We ran MACE-MPA-0 (machine-learned potential) on LaZnSi (I-4m2, No. 119) and found that its ΔEf is -0.6 eV/atom.
We ran HSE on Sr2Mg2Pt2Si3Ge (C2) and found that its ΔEf is -0.7 eV/atom.